crystal; symmetry; system; theory; surface energy [J/m²]
SmRhSi3; I4mm; (100) surface, ending in SmRhSi3 over SmRhSi3; r²SCAN; 1.23
VSe4; C2/c; (10-1) surface, ending in Se over 2 Se and Se; r2SCAN+rVV10; 0.20
Mg3FeAl9Si5; P-62m; (10-10) surface, ending in Mg over Al; r²SCAN; 1.00
Bi2CaO5; Cmcm; (0 2 1) face, a half-occupied layer of O termination above Ca; r²SCAN; 0.46
Pd2Si; Pnma; (2 1 0) face, Si termination above Pd; r²SCAN; 1.36
LaGa2; P6/mmm; (10-10) surface, ending in half a plane of La over Ga; r²SCAN; 1.33
SnAlRu2; Fm-3m; (1 0 0) face, a half-occupied layer of AlSn termination above 2 Ru; r²SCAN; 2.47
Cu3Ba2LiO6; Fmmm; (0 0 1) face, a half-occupied layer of Ba termination above 2 O; r²SCAN; 0.85
Au2La5; C2/c; (0 0 1) face, La termination above Au; r²SCAN; 0.84
Sb2O5; C2/c; (1 0 0) face, O termination above Sb; r²SCAN; 0.98
AlBiBa2S5; Pnma; (0 1 1) face, BaS termination above BiS2; r2SCAN+rVV10; 0.42
low-temperature clinopyroxene CrLiSi2O6; -; (0 1 0) face, a half-occupied layer of Li2O4 termination above CrSi2O2, O, O, O, O, CrSi2O2 and Li2O4; r2SCAN+U; 1.70
hexagonal TiZnO3; -; (10-17) face, O termination above Zn, O and Ti2O2; r²SCAN; 0.85
Ti5Si3B; P63/mcm; (0001) surface, ending in half a plane of Ti2B over Ti3Si3; r²SCAN; 2.28
GdP5; P21/m; (0 1 0) face, a half-occupied layer of GdP termination above P; r²SCAN; 0.92
Sr5Ta5O17; Pnnm; (100) surface, ending in half a plane of O over Sr5Ta5O5; r²SCAN; 1.29
Y5Ir2O12; C2/m; (001) surface, ending in half a plane of Ir over 2 O; r²SCAN; 1.12
In6ZrSc5; Immm; (1 0 0) face, In6ZrSc5 termination above In6ZrSc5; r²SCAN; 1.11
Li2Nb4O11; C2/m; (010) surface, ending in Li2Nb4O11 over Li2Nb4O11; r2SCAN+rVV10; 0.75
Er4Pt9Al24; P-1; (001) surface, ending in 3 Al over 3 Pt; r²SCAN; 1.40
Tb3WO9B; P63; (10-10) face, O termination above O and O; r²SCAN; 1.51
La6As5Se; C2/m; (1 0 -1) face, La6As5Se termination above La6As5Se; r2SCAN+rVV10; 0.78
MgB4O7; Cmcm; (1 0 0) face, O termination above B; r²SCAN; 0.93
Cu2Rb3Cl7; Ccce; (1 1 0) face, Cl (out of RbCl2) termination above RbCl (out of RbCl2) and Cl; r2SCAN+rVV10; 0.30